Calculated properties

| compound | system | method | length of the shortest Te–F bond [Å] | maximum bond length r_max(Te–F) [Å] | shortest Te–O(hydroxide) distance [Å] | longest Te–OH bond [Å] |
|---|---|---|---|---|---|---|
| aqueous [TeF2(OH)3]⁻ | distorted square pyramidal, singlet | B3LYP-D4/C-PCM with no outer waters | 2.141 | 2.146 | 1.985 | 2.057 |